{"formula": "orthorhombic PtNiCu3 (010)", "sg": "#44", "case": "3.5-Å-thick slab", "xc": "EAM (force field)", "surface energy [J/m²]": 2.04}
{"formula": "monoclinic Ca2In2Bi3 (001)", "sg": "#12", "case": "10.5-Å-thick slab", "xc": "r²SCAN", "surface energy [J/m²]": 0.45}
{"formula": "monoclinic Cr4Fe (100)", "sg": "#12", "case": "11.5-Å-thick slab", "xc": "TM", "remark": "doubtful: it includes the strain energy of another functional's geometry", "surface energy [J/m²]": 4.29}
{"formula": "Pt3Ni", "sg": "Pmmm", "case": "(110) surface, 8.8 Å film", "xc": "LDA", "remark": "doubtful: it includes the strain energy of another functional's geometry", "surface energy [J/m²]": 2.32}
{"formula": "PtPd2Cu", "sg": "Cmcm", "case": "(010) surface, 7.7 Å film", "xc": "r²SCAN", "surface energy [J/m²]": 1.76}
{"formula": "monoclinic Mg2IrZn2 (001)", "sg": "#15", "case": "9.9-Å-thick slab", "xc": "GGA-PBEsol", "surface energy [J/m²]": 1.30}
{"formula": "rhombohedral ZnGeN2 (11-20)", "sg": "#160", "case": "8.0-Å-thick slab", "xc": "GGA-PBEsol", "surface energy [J/m²]": 1.36}
{"formula": "Fe2Ir", "sg": "C2/m", "case": "(001) surface, 17.5 Å film", "xc": "SevenNet-0 (machine-learned potential)", "surface energy [J/m²]": 1.96}
{"formula": "hexagonal LuPtSn (10-10)", "sg": "#189", "case": "6.4-Å-thick slab", "xc": "HSE06", "remark": "doubtful: it includes the strain energy of another functional's geometry", "surface energy [J/m²]": 1.43}
{"formula": "Co2NiAl3", "sg": "P3m1", "case": "(11-20) surface, 6.7 Å film", "xc": "HSE06", "remark": "doubtful: it includes the strain energy of another functional's geometry", "surface energy [J/m²]": 1.45}
{"formula": "hexagonal MnFe2Co (11-20)", "sg": "#187", "case": "6.1-Å-thick slab", "xc": "vdW-DF-C09", "remark": "doubtful: it includes the strain energy of another functional's geometry", "surface energy [J/m²]": 3.76}
{"formula": "monoclinic Mg5YAg6 (001)", "sg": "#10", "case": "21.3-Å-thick slab", "xc": "GGA-PBEsol", "surface energy [J/m²]": 0.96}